Computed values

Au2In3Sb (No. 115), Cu_Au, 1 in 8 by HSE06 hybrid DFT → substitution energy E_sub 0.47 eV
Rh4Ni3PtGe4 (No. 215) by optB86b-vdW → average volume per atom 15.0 A^3/atom
tetragonal lead tetroxide, Bi_Pb (6-fold site), 1 in 12 by DFT (PBEsol) → net spin magnetic moment per cell 0.926 μB, largest on-site spin moment 0.129 μB
NaBi2TaO6 (No. 146), Mo_Ta, 1 in 4 by HSE06 hybrid DFT (remark: doubtful) → calculated widest band gap in the vicinity of the Fermi level 2.463 eV
ScInGaN3 (No. 12), neutral V_Sc, 24-atom cell, from the pure elements by r2SCAN meta-GGA → defect formation energy 9.14 eV
MnIr2Ni6 (P-1), (001) surface, 5.4 Å film by r²SCAN+rVV10 (remark: not the ground state) → net spin moment 1.04 μB per atom
W2Fe3Si (No. 194), Hf_W, 25% Hf by r2SCAN meta-GGA → DOS within ~0.4 eV of EF 0.600 states/eV per atom, electron spin polarization in an energy window around EF 36.49 %, net spin magnetic moment per cell 13.85 μB, largest on-site spin moment 2.453 μB
Co3NiSi8 (No. 123), As_Si (next to 2 Co and 2 Ni), 1 in 32 by r2SCAN meta-GGA → DOS within ~0.4 eV of EF 0.248 states/eV per atom
Mg2ScPd2 (No. 164), (10-10) facet, 11.7 Å film by DFT (PBEsol) → DOS within ~0.2 eV of EF 0.483 states/eV per atom
Ti3Ru2 (No. 123), neutral V_Ti (site 4 of 4), 40-atom cell by HSE06 hybrid DFT → DOS within ~0.4 eV of EF 0.340 states/eV per atom
MgGa2Se2Te2 (No. 5), In_Mg, 1 in 5 by HSE06 hybrid DFT → calculated widest band gap in the vicinity of the Fermi level 1.645 eV, calculated energy separation between the highest filled and lowest empty states 0.000 eV
Sc7Sn2Te2 (No. 44) by BEEF-vdW (remark: doubtful: it includes the strain energy of another functional's geometry) → E_form -0.67 eV per atom
BaCuSbSe3 (No. 2), Mg_Sb, 1 in 6 by r2SCAN meta-GGA → substitution energy E_sub -2.65 eV
PdCu8 (No. 139), (100) facet, 11.5 Å film by HSE06 hybrid DFT (remark: doubtful) → DOS within ~0.2 eV of EF 0.234 states/eV per atom
cubic barium difluoride (No. 225), (110) facet, 6.5 Å film by DFT (PBEsol) → ionisation energy 6.24 eV
Ca2AuGe2 (No. 12), Sr_Ca (11-fold site), 1 in 12 by DFT (PBEsol) → substitution energy E_sub 0.20 eV
Y2Pd6B (No. 225), neutral V_Y, 36-atom cell by DFT (PBEsol) → DOS within ~0.4 eV of EF 0.390 states/eV per atom
Pt2CuGa (No. 123) by r2SCAN meta-GGA → B0 213 GPa
Ta4InC2P (No. 187), neutral V_Ta (site 2 of 2), 32-atom cell by rMGGAC → DOS within ~0.4 eV of EF 0.324 states/eV per atom
FeCo2Pt (No. 119), (100) facet, 5.4 Å film by DFT (PBEsol) → net spin moment 1.77 μB per atom
Sc8As4S3 (No. 12), In_Sc (next to 3 As and 2 S), 6.25% In by r²SCAN-L → DOS within ~0.4 eV of EF 0.423 states/eV per atom
ScTiNi4Al2 (P4/mmm), Si substituting for Al (14-fold site), 1 in 8 by DFT-LDA (remark: doubtful: it includes the strain energy of another functional's geometry) → substitution energy E_sub -0.12 eV
Ti4GaGeN2 (P-6m2), Pb substituting for Ga, 1 in 4 by HSE06 hybrid DFT (remark: doubtful) → substitution energy E_sub 1.43 eV
Rb2PdPtO4 (No. 38), (010) facet, 12.1 Å film by HSE06 hybrid DFT → workfunction 3.99 eV